When GaB2P3 (Imm2) is calculated with WC, the orientationally averaged effective hole mass (harmonic average) is 0.278 m_0.
We ran SCAN+rVV10 on CsZnSbBr4Cl2 (C2) and found that its orientationally averaged effective hole mass (harmonic average) is 4.447 m_0 and its ΔE<sub>mix</sub> vs. P312 CsZnSbCl<sub>6</sub> and P312 CsZnSbBr<sub>6</sub> is -2.999 meV/atom.
When RbCsMgBr3Cl (Imm2) is calculated with GGA-PBEsol (remark: doubtful), the orientationally averaged effective hole mass (harmonic average) is 2.071 m_0.
We ran r²SCAN on Cs2MgSnCl6 (Fm-3m) and found that its orientationally averaged effective hole mass (harmonic average) is 1.364 m_0.
When ScAlO3 (R3c) is calculated with MVS, the orientationally averaged effective hole mass (harmonic average) is 1.125 m_0.
We ran TASK on cubic KN<sub>2</sub>P (Fd-3m, No. 227) (remark: doubtful) and found that its orientationally averaged effective hole mass (harmonic average) is 0.585 m_0.
We ran HSE12 on tetragonal Cl<sub>2</sub>FHSr<sub>2</sub> (P-4m2, No. 115) (remark: doubtful) and found that its orientationally averaged effective hole mass (harmonic average) is 1.722 m_0.
We ran PBEsol+D3(BJ) on Ba2Mg2Te3Se (Pm) and found that its orientationally averaged effective hole mass (harmonic average) is 0.274 m_0 and its ΔE<sub>mix</sub> vs. R3m BaMgTe<sub>2</sub> and R3m BaMgSe<sub>2</sub> is 6.944 meV/atom.
When monoclinic CaO<sub>4</sub>Rb<sub>2</sub>Sn (P2/m, No. 10) is calculated with optB88-vdW (remark: doubtful), the orientationally averaged effective hole mass (harmonic average) is 1.369 m_0.
When monoclinic ordered Ba<sub>0.5</sub>Sr<sub>0.5</sub>Zn<sub>2</sub>O<sub>3</sub> (C2/m, No. 12) is calculated with TASK (remark: doubtful), the orientationally averaged effective hole mass (harmonic average) is 1.020 m_0.
We ran r²SCAN on monoclinic Ba<sub>3</sub>S<sub>2</sub>Se<sub>4</sub>Sr<sub>3</sub> (C2, No. 5) and found that its orientationally averaged effective hole mass (harmonic average) is 0.609 m_0, its highest Γ-point phonon frequency of the simulation cell is 200.0 cm^-1 and its ΔE<sub>mix</sub> vs. Immm Ba<sub>3</sub>SSe<sub>2</sub> and Immm Sr<sub>3</sub>SSe<sub>2</sub> is 16.82 meV/atom.
When trigonal Pb<sub>2</sub>SSnTe<sub>2</sub> (P3m1, No. 156) is calculated with DFT-LDA (remark: doubtful: the gap is so narrow that the bands may be inverted), the orientationally averaged effective hole mass (harmonic average) is 0.081 m_0.
We ran AM05 on SrAl2O4 (P21/m) (remark: doubtful) and found that its orientationally averaged effective hole mass (harmonic average) is 1.040 m_0.
We ran HSE on rhombohedral AsGa<sub>6</sub>NP<sub>4</sub> (R3, No. 146) and found that its orientationally averaged effective hole mass (harmonic average) is 0.357 m_0.
When Zn6S5Te (Cm) is calculated with GGA-PBEsol, the orientationally averaged effective hole mass (harmonic average) is 0.310 m_0, the arithmetic mean of the Voigt and Reuss shear moduli is 32.06 GPa, the polycrystalline Young's modulus (Hill) is 83.71 GPa, the Hill-averaged Poisson ratio is 0.305 and the longitudinal wave speed c<sub>L</sub> in a polycrystal is 4.997 km/s.
We ran GGA-PBEsol on monoclinic ordered MgS<sub>0.25</sub>Se<sub>0.5</sub>Te<sub>0.25</sub> (C2/m, No. 12) and found that its orientationally averaged effective hole mass (harmonic average) is 0.485 m_0, its arithmetic mean of the Voigt and Reuss shear moduli is 41.26 GPa, its polycrystalline Young's modulus (Hill) is 100.9 GPa, its Hill-averaged Poisson ratio is 0.223 and its longitudinal wave speed c<sub>L</sub> in a polycrystal is 5.301 km/s.
We ran TASK on monoclinic AsClSe (P2<sub>1</sub>/m, No. 11) and found that its orientationally averaged effective hole mass (harmonic average) is 1.203 m_0.
We ran MS-B86bl on tetragonal BrPSr<sub>2</sub> (I4<sub>1</sub>/amd, No. 141) and found that its orientationally averaged effective hole mass (harmonic average) is 0.918 m_0.
We ran BEEF-vdW on rhombohedral AtBa<sub>2</sub>CsO<sub>6</sub> (R-3, No. 148) and found that its orientationally averaged effective hole mass (harmonic average) is 2.199 m_0.
When trigonal CdCl<sub>6</sub>RhTl (P312, No. 149) is calculated with DFT-LDA, the orientationally averaged effective hole mass (harmonic average) is 4.108 m_0.
When cubic SnTiCaBaO6 (F-43m, No. 216) is calculated with MS2 (remark: doubtful), the orientationally averaged effective hole mass (harmonic average) is 1.129 m_0.
When orthorhombic BaBiBrCa<sub>3</sub>Te<sub>2</sub> (Immm, No. 71) is calculated with GGA-PBEsol, the orientationally averaged effective hole mass (harmonic average) is 0.225 m_0, the arithmetic mean of the Voigt and Reuss shear moduli is 19.32 GPa, the polycrystalline Young's modulus (Hill) is 48.29 GPa, the highest Γ-point phonon frequency of the simulation cell is 174.5 cm^-1, the ΔE<sub>mix</sub> vs. I4/mmm Ba<sub>4</sub>BiTe<sub>2</sub>Br and I4/mmm Ca<sub>4</sub>BiTe<sub>2</sub>Br is 39.41 meV/atom and the Hill-averaged Poisson ratio is 0.249.
We ran GGA-PBEsol on monoclinic Br<sub>3</sub>ClKPdRb (Pm, No. 6) (remark: doubtful) and found that its orientationally averaged effective hole mass (harmonic average) is 3.151 m_0.
We ran r2SCAN+SOC on monoclinic ordered Cs<sub>0.5</sub>Rb<sub>0.5</sub>HS (Pm, No. 6) and found that its orientationally averaged effective hole mass (harmonic average) is 1.201 m_0.